Task: estimate the DFT (r2SCAN) result for the (111) surface of Sc (Fm-3m) (8.1 Å film).
Answer: calculated electronic band gap 0.00 eV
When bulk Sc (P63/mmc) is measured, the band gap is 0 eV (a metal, no gap).

Q: What does SevenNet-0 (machine-learned potential) give for a (111) slab of fcc aluminum (7.0-Å-thick slab)?
A: The surface energy σ is 0.60 J/m2.
In the lab, Al (Fm-3m) shows a mean surface energy of 0.98 J/m².

Q: What does DFT (PBE) give for a (110) surface slab of Cu (copper) (≈10 Å thick, Cu → Fe substitution at the outermost Cu sites)?
A: The workfunction is 3.97 eV.

Q: What does SevenNet-l3i5 (machine-learned potential) give for a (11-20) slab of Li$_4$AgCuSb$_2$ (No. 160) (9.2-Å-thick slab)?
A: The surface energy σ is 0.38 J/m2.

Task: estimate the DFT (PBE) result for MnNiAs (No. 216).
Answer: unit-cell parameter a 5.642 angstrom, density 6.973 g/cm3, average nearest-neighbor distance ⟨d$_{NN}$⟩ 2.443 angstrom and closest atom–atom distance 2.443 angstrom

Task: estimate the DFT (LDA) result for La$_4$Y$_2$O$_9$ (No. 12) (remark: doubtful: it includes the strain energy of another functional's geometry).
Answer: formation enthalpy -3.82 eV per atom

Q: What does DFT (PBEsol) give for a (010) slab of SnSi$_3$CGe$_3$ (No. 8) (3.8-Å-thick slab)?
A: The surface energy σ is 0.98 J/m2.

Q: What does DFT (PBE) give for Ta$_3$Co$_8$Al (No. 12)?
A: The unit-cell parameter a is 8.810 angstrom, the b-axis length is 5.344 angstrom, the unit cell dimension c is 6.790 angstrom, the density is 11.70 g/cm3, the average nearest-neighbor distance ⟨d$_{NN}$⟩ is 2.481 angstrom and the cell angle beta (conventional cell) is 112.4 °.

Task: estimate the HSE06@PBE result for a sheet of InGaS2 (R3m) (1 layer) (remark: doubtful).
Answer: VBM depth below vacuum 6.73 eV

Task: estimate the WC result for a (0001) slab of hcp lead (No. 194) (5.8-Å-thick slab).
Answer: workfunction 3.69 eV
In the lab, Pb (phase not stated) shows a work function of 4.25 eV (polycrystal or average over low-index faces).

Q: What does DFT (LDA) give for a (110) slab of AgCu (No. 129) (4.0-Å-thick slab) (remark: doubtful: the k-mesh, or the interpolation on it, may be too coarse)?
A: The workfunction is 5.02 eV.

Q: What does MACE-MPA-0 (machine-learned potential) give for a (11-20) slab of WZ gallium arsenide (4.1-Å-thick slab)?
A: The surface energy σ is 0.51 J/m2.
Measurements on GaAs (zinc-blende, F-43m) find a surface energy of 0.86 J/m² ((110) face).

Q: What does DFT (PBE) give for TiS (P63/mmc)?
A: The formation enthalpy is -1.44 eV per atom.
As measured, it has a formation enthalpy of -65 kcal/mol (298 K).

Q: What does PBEsol+SOC give for a (111) slab of YSn$_3$ (No. 221) (5.3-Å-thick slab) (remark: doubtful)?
A: The density of states within about 0.2 eV of the Fermi energy is 0.516 states/eV per atom.

Task: estimate the DFT (LDA) result for an atomically thin sheet of 1T-chromium ditelluride (No. 164) (1L).
Answer: workfunction 5.45 eV

Task: estimate the DFT (PBE) result for a (11-20) slab of ordered Sc$_{0.75}$Al$_{0.25}$N (No. 166) (6.3-Å-thick slab).
Answer: surface energy σ 2.33 J/m2